First-principles data

Crystal  Symmetry  Case  Functional  Remark  Three-axis average of the transverse orbital MR at a field-mean free path product of 100 T nm [%]  Three-axis average of the transverse orbital MR at a field-mean free path product of 1000 T nm [%]  Orbital contribution to the longitudinal magnetoresistance at Bλ = 100 T nm, averaged over x, y and z [%]  Orbital contribution to the longitudinal magnetoresistance at Bλ = 1000 T nm, averaged over x, y and z [%]
orthorhombic CaPtCd  Pnma  r2SCAN structure, axes b < a < c  LAK + Boltzmann transport with a constant mean free path  not checked against measurements  2.9  52  1.4  20
Hf4CuSi4  C2/m  r2SCAN structure, axes b < c < a  PBEsol + Boltzmann transport with a constant mean free path  not checked against measurements  1.6  46  0.98  26
monoclinic Bi9I2  P21/m  r2SCAN structure, axes b < a < c  r²SCAN + Boltzmann transport with a constant mean free path  not checked against measurements; without dispersion, so weakly bound layers or chains may lie too far apart  4.1  100  2.4  43
orthorhombic LaMg2Pd  Cmcm  r2SCAN structure, axes a < c < b  r²SCAN + SOC + Boltzmann transport with a constant mean free path  not checked against measurements  3.8  100  1.8  27